Simulation summary

According to HSE, Na3DyCl6 (P21/c, No. 14) (remark: 4f levels left out) has a calculated minimum direct band gap of 6.76 eV.
At the r2SCAN+rVV10 level, CaSn3Cl8 (R-3m, No. 166) shows a calculated smallest same-k valence-to-conduction gap with SOC of 3.12 eV.
According to r²SCAN, YSc2Cu (Immm, No. 71) has an E_form of -0.1 eV/atom.
At the r²SCAN level, Sc6CoBi2 (P-62m, No. 189) shows a ratio of absorption cross-section to particle volume for a small sphere suspended in water at wavelengths of 400 to 700 nm of 15 μm²/μm³ and a ratio of absorption cross-section to particle volume for a small sphere suspended in water at wavelengths of 700 to 1350 nm of 5.7 μm²/μm³.
According to r²SCAN, Li4MgSeO6 (C2, No. 5) has a NN Se–O separation of 1.80 Å, a NN Li–O separation of 2.00 Å and a NN Mg–O separation of 2.04 Å.
According to r²SCAN, Y7ScO12 (C2/c, No. 15) has an elastic stiffness constant C44 of 77.5 GPa, an elastic stiffness constant C55 of 57.2 GPa, an elastic stiffness constant C66 of 73.0 GPa, an elastic stiffness constant C15 of -0.8 GPa, an elastic stiffness constant C25 of 0.0 GPa and an elastic stiffness constant C35 of 1.2 GPa.
At the HSE level, BaInAs (P4/nmm, No. 129) shows a calculated band gap including spin-orbit coupling of 0.00 eV.
At the r²SCAN level, La2IrZn5 (Cmcm) shows a color coordinate L* of 82, an a* of 1, a CIELAB b* of 5 and a chroma (C*ab) of 5.